At the SG4 level, InV3 [Pm-3n, no. 223] (at 6 GPa) shows an atomic volume of 14.3 Å³/atom.
According to DFT (LDA), GaHg2AuTe4 [I-42m, no. 121] (remark: doubtful: it includes the strain energy of another functional's geometry) has a formation energy of -0.11 eV/atom.
According to DFT (r2SCAN), ordered NaAl0.5Ga0.5S2 [I-4, no. 82] has an atomic volume of 22.6 Å³/atom.
At the DFT (LDA) level, GeSi2 [I-4m2] (+2.4% uniaxial strain along [001]) shows an E_strain of 4.260 meV atom⁻¹ and a stress along the uniaxial loading direction (positive for tension) of 2.843 GPa.